Calculated properties

Crystal  Space group  Case  Method  Remark  Result
GaAl₇N₈  #8  interstitial arsenic atom, chemically ordered alloy  r2SCAN  this charge state isn't settled  shortest As–N bond length, q = +5 1.78 Å; shortest As–N bond length, q = +3 1.88 Å; shortest As–N bond length, q = +2 1.81 Å; shortest As–N bond length, q = 0 1.78 Å; shortest As–N bond length, q = -1 1.86 Å
Si2ON2  Cmc21  interstitial As  DD-RSH-CAM  -  shortest As–N bond length, q = +3 2.04 Å; shortest As–O bond length, q = +2 2.02 Å; shortest As–N bond length, q = +1 2.15 Å; shortest As–O bond length, q = 0 2.06 Å; shortest As–O bond length, q = -1 2.12 Å; shortest As–Si bond length, q = -3 2.21 Å